Computed values

indium dopant on germanium site 17 (surrounded by 5 Ti, 1 Ge and 3 Si) in an amorphous Ti0.50(Si,Ge)0.50 contact layer on Si0.5Ge0.5 (wide sample 3) | a tunnelling model on HSE06 + SOC | base-10 logarithm of the contact resistivity in Ω·cm² -8.82
arsenic dopant replacing silicon at film site 10, next to 4 Ti and 4 Si atoms, in sample 6 of an amorphous Ti0.50Si0.50 contact to silicon | a tunnelling model on HSE06 + SOC | base-10 logarithm of the contact resistivity in Ω·cm² -9.21
P for Si in the film (site 13, with 6 Ti and 1 Si as neighbours) at a contact of amorphous Ti0.50Si0.50 on Si, sample 8 | a tunnelling model on HSE06 + SOC | base-10 logarithm of the contact resistivity in Ω·cm² -9.01
C for Ge in the film (site 24, with 7 Ti as neighbours) at a contact of amorphous Ti0.50(Si,Ge)0.50 on Si0.5Ge0.5, wide sample 6 | a tunnelling model on HSE06 + SOC | base-10 logarithm of the contact resistivity in Ω·cm² -8.67